According to r2SCAN+rVV10, a-(HfO2)0.638(ZrO2)0.298(Al2O3)0.064 (remark: a learned potential made the glass) has an electronic contribution to the dielectric constant of 4.41 and an ε_static of 22.0.
According to r2SCAN+rVV10, a-O62.5Al25Hf12.5 (remark: a learned potential made the glass) has an electronic contribution to the dielectric constant of 3.38 and an ε_static of 12.4.
At the r2SCAN+rVV10 level, a-Si0.84Ba0.06B0.05La0.05O1.33N0.37 (remark: a learned potential made the glass) shows an electronic contribution to the dielectric constant of 2.71 and an ε_static of 6.33.
According to r2SCAN+rVV10, a-Si0.93Mg0.07O0.96N0.64 (remark: a learned potential made the glass) has an electronic contribution to the dielectric constant of 2.92 and an ε_static of 6.04.
At the r2SCAN+rVV10 level, amorphous Zr39La22Si20Y19 oxide (remark: a learned potential made the glass) shows an electronic contribution to the dielectric constant of 3.96 and an ε_static of 19.5.
According to r2SCAN+rVV10, amorphous B56La37Si7 oxide (remark: a learned potential made the glass) has an electronic contribution to the dielectric constant of 3.05 and an ε_static of 11.2.
At the r2SCAN+rVV10 level, a-B0.64Si0.19Al0.17O1.48N0.08 (remark: a learned potential made the glass) shows an electronic contribution to the dielectric constant of 2.26 and an ε_static of 4.21.
According to r2SCAN+rVV10, a-Al2O3–La2O3 (65 mol% Al2O3, 35 mol% La2O3) (remark: a learned potential made the glass) has an electronic contribution to the dielectric constant of 3.41 and an ε_static of 16.5.
At the r2SCAN+rVV10 level, amorphous Sn50Si30W20 oxide (remark: a learned potential made the glass) shows an electronic contribution to the dielectric constant of 3.34 and an ε_static of 9.70.
At the r2SCAN+rVV10 level, a-Ge9As19S72 (at.%) (remark: a learned potential made the glass) shows an electronic contribution to the dielectric constant of 5.17 and an ε_static of 6.83.
At the r2SCAN+rVV10 level, a-(SiO2)0.83(ZnO)0.17 (remark: a learned potential made the glass; the cells have voids) shows an electronic contribution to the dielectric constant of 2.25 and an ε_static of 4.87.
According to r2SCAN+rVV10, a-Se60Si40 (remark: a learned potential made the glass) has an electronic contribution to the dielectric constant of 5.10 and an ε_static of 6.77.
At the r2SCAN+rVV10 level, amorphous Hf93Zr7 oxide (remark: a learned potential made the glass) shows an electronic contribution to the dielectric constant of 4.43 and an ε_static of 20.5.
According to r2SCAN+rVV10, a-ZnO–In2O3–Ga2O3 (63 mol% ZnO, 21.9 mol% In2O3, 15.1 mol% Ga2O3) (remark: a learned potential made the glass) has an electronic contribution to the dielectric constant of 4.18 and an ε_static of 13.6.
At the r2SCAN+rVV10 level, amorphous Ge15P15Se35Te35 (remark: a learned potential made the glass) shows an electronic contribution to the dielectric constant of 10.0 and an ε_static of 13.6.
At the r2SCAN+rVV10 level, amorphous Ga46Sn44Zn10 oxide (remark: a learned potential made the glass) shows an electronic contribution to the dielectric constant of 4.05 and an ε_static of 14.1.
According to r2SCAN+rVV10, a-(PbO)0.588(Bi2O3)0.176(BaO)0.235 (remark: a learned potential made the glass) has an electronic contribution to the dielectric constant of 4.88 and an ε_static of 18.9.
According to r2SCAN+rVV10, a-B5C90N5 (at.%, 3.092 g/cm3) (remark: a learned potential made the glass) has an electronic contribution to the dielectric constant of 8.72 and an ε_static of 9.58.
At the r2SCAN+rVV10 level, a-(SiO2)0.22(ZrO2)0.18(ZnO)0.06(TeO2)0.54 (remark: a learned potential made the glass) shows an electronic contribution to the dielectric constant of 3.75 and an ε_static of 14.2.
At the r2SCAN+rVV10 level, a-(SiO2)0.824(K2O)0.176 (remark: a learned potential made the glass; the cells have voids) shows an electronic contribution to the dielectric constant of 2.17 and an ε_static of 6.12.
At the r2SCAN+rVV10 level, a-Si40Te8Se52 (at.%) (remark: a learned potential made the glass) shows an electronic contribution to the dielectric constant of 5.34 and an ε_static of 7.18.
According to r2SCAN+rVV10, a-(La2O3)0.613(BaO)0.29(HfO2)0.097 (remark: a learned potential made the glass) has an electronic contribution to the dielectric constant of 4.15 and an ε_static of 24.8.
At the r2SCAN+rVV10 level, a-(SiO2)0.56(GeO2)0.24(MgO)0.2 (remark: a learned potential made the glass) shows an electronic contribution to the dielectric constant of 2.44 and an ε_static of 5.55.
According to r2SCAN+rVV10, a-(Ta2O5)0.496(Bi2O3)0.214(ZnO)0.154(TiO2)0.137 (remark: a learned potential made the glass) has an electronic contribution to the dielectric constant of 4.60 and an ε_static of 21.5.
At the r2SCAN+rVV10 level, a-(HfO2)0.57(SrO)0.43 (remark: a learned potential made the glass) shows an electronic contribution to the dielectric constant of 3.68 and an ε_static of 15.3.
According to r2SCAN+rVV10, a-(SiO2)0.958(B2O3)0.042 (remark: a learned potential made the glass; the cells have voids) has an electronic contribution to the dielectric constant of 2.08 and an ε_static of 3.61.
At the r2SCAN+rVV10 level, a-(SnO2)0.72(WO3)0.18(SiO2)0.1 (remark: a learned potential made the glass) shows an electronic contribution to the dielectric constant of 3.94 and an ε_static of 12.7.
According to r2SCAN+rVV10, amorphous Zr75Al13Si12 oxide (remark: a learned potential made the glass) has an electronic contribution to the dielectric constant of 4.20 and an ε_static of 19.3.
According to r2SCAN+rVV10, a-(ZrO2)0.565(HfO2)0.305(La2O3)0.13 (remark: a learned potential made the glass) has an electronic contribution to the dielectric constant of 4.48 and an ε_static of 25.5.
According to r2SCAN+rVV10, a-(SiO2)0.857(K2O)0.143 (remark: a learned potential made the glass; the cells have voids) has an electronic contribution to the dielectric constant of 2.11 and an ε_static of 5.06.
According to r2SCAN+rVV10, amorphous Sb28Si20Te30Se22 (remark: a learned potential made the glass) has an electronic contribution to the dielectric constant of 11.4 and an ε_static of 18.4.
According to r2SCAN+rVV10, a-(Ta2O5)0.342(SiO2)0.47(HfO2)0.188 (remark: a learned potential made the glass; the cells have voids) has an electronic contribution to the dielectric constant of 3.33 and an ε_static of 11.0.